Simulation summary

We ran r²SCAN on the HfZrO4 (101) surface (P-4m2) (O-terminated, with O and HfZr beneath) and found that its surface energy averaged over both terminations is 1.31 J/m2, its position of filled surface states above the valence band edge is 0.50 eV and its average isotropic surface stress (positive = tensile) is 5.0 N/m.
When the BaTi2O5 (001) surface (C2) (terminated by a half-occupied layer of Ba, with O beneath) is calculated with r²SCAN, the surface energy averaged over both terminations is 0.81 J/m2 and the average isotropic surface stress (positive = tensile) is 1.5 N/m.
We ran r²SCAN+U on the Sr2NbMoO6 (11-1) surface (C2/m) (Sr2O2-terminated, with O beneath and, on the other side, O-terminated, with NbMoO2 beneath) and found that its surface energy averaged over both terminations is 1.31 J/m2, its position of filled surface states above the valence band edge is 0.51 eV, its depth of empty surface states below the conduction band minimum is 0.14 eV and its average isotropic surface stress (positive = tensile) is 1.1 N/m.
We ran r²SCAN+U on the tavorite V(PO4)F (111) surface (terminated by O (out of OF), with PO beneath and, on the other side, OF-terminated, with F (out of OF) and PO beneath) and found that its surface energy averaged over both terminations is 0.79 J/m2, its position of filled surface states above the valence band edge is 0.73 eV and its average isotropic surface stress (positive = tensile) is 1.2 N/m.
We ran r²SCAN on the HfAuGa (10-11) surface (P-6m2) (terminated by a half-occupied layer of Au, with Ga beneath and, on the other side, terminated by a half-occupied layer of Au, with Hf beneath) and found that its surface energy averaged over both terminations is 1.80 J/m2 and its average isotropic surface stress (positive = tensile) is 1.0 N/m.
When the (10-10) surface of GdNiZn (P-62m) (ending in half a plane of Zn over GdNiZn and, on the other side, ending in half a plane of Zn over Ni) is calculated with r²SCAN, the surface energy averaged over both terminations is 1.34 J/m2 and the average isotropic surface stress (positive = tensile) is 0.5 N/m.
We ran r²SCAN on the ZrAuGa (10-10) surface (P-6m2) (Ga-terminated, with Zr beneath and, on the other side, Au-terminated, with Zr beneath) and found that its surface energy averaged over both terminations is 1.95 J/m2 and its average isotropic surface stress (positive = tensile) is 3.3 N/m.
When the (10-11) surface of Ca3Ga3Ge3O14 (P321) (ending in 2 O over Ga and, on the other side, ending in Ca over O) is calculated with r²SCAN, the surface energy averaged over both terminations is 0.90 J/m2 and the average isotropic surface stress (positive = tensile) is 0.8 N/m.
We ran r²SCAN+rVV10 on the Ag2GaAlTe4 (001) surface (I-4) (terminated by a half-occupied layer of AgGa, with 2 Te beneath) and found that its surface energy averaged over both terminations is 0.58 J/m2, its depth of empty surface states below the conduction band minimum is 0.78 eV and its average isotropic surface stress (positive = tensile) is 0.7 N/m.
We ran r²SCAN on the (10-11) surface of La3AgSiS7 (P63) (ending in S over half a plane of S, Ag, La (out of LaS) and La2S2 and, on the other side, ending in S (out of LaS) over half a plane of S, La and SiS) and found that its surface energy averaged over both terminations is 0.69 J/m2, its position of filled surface states above the valence band edge is 0.92 eV and its average isotropic surface stress (positive = tensile) is 0.2 N/m.
When the luzonite Ga3AlAs4 (110) surface (P-43m) (Ga2As2-terminated, with GaAlAs2 beneath and, on the other side, GaAlAs2-terminated, with Ga2As2 beneath) is calculated with r²SCAN, the surface energy averaged over both terminations is 0.75 J/m2 and the average isotropic surface stress (positive = tensile) is 0.5 N/m.
We ran r²SCAN+rVV10 on the (001) surface of Ag2HgSnTe2Se2 (Fmm2) (ending in half a plane of Ag over 2 Se and, on the other side, ending in half a plane of Ag over 2 Te) and found that its surface energy averaged over both terminations is 0.33 J/m2 and its average isotropic surface stress (positive = tensile) is 0.1 N/m.
We ran r²SCAN on the SrTe3O8 (100) surface (P42/m) (terminated by a half-occupied layer of O, with Te beneath and, on the other side, terminated by a half-occupied layer of O, with O and 2 O beneath) and found that its surface energy averaged over both terminations is 0.72 J/m2, its position of filled surface states above the valence band edge is 0.57 eV, its depth of empty surface states below the conduction band minimum is 0.47 eV and its average isotropic surface stress (positive = tensile) is 0.4 N/m.
We ran r²SCAN on the (110) surface of Hf4TiC5 (I4/m) (ending in HfC over TiC and, on the other side, ending in HfC over HfC) and found that its surface energy averaged over both terminations is 2.70 J/m2 and its average isotropic surface stress (positive = tensile) is 1.0 N/m.
When the Ti7NbN8 (110) surface (Fm-3m) (Ti4N4-terminated, with Ti3NbN4 beneath and, on the other side, Ti3NbN4-terminated, with Ti4N4 beneath) is calculated with r²SCAN, the surface energy averaged over both terminations is 2.89 J/m2 and the average isotropic surface stress (positive = tensile) is 1.2 N/m.
When the BaZn(BO3)F (11-20) surface (P-6) (O-terminated, with O and BaZnBF beneath and, on the other side, O-terminated, with BaZnBF beneath) is calculated with r²SCAN, the surface energy averaged over both terminations is 1.09 J/m2, the position of filled surface states above the valence band edge is 0.81 eV, the depth of empty surface states below the conduction band minimum is 0.18 eV and the average isotropic surface stress (positive = tensile) is 0.3 N/m.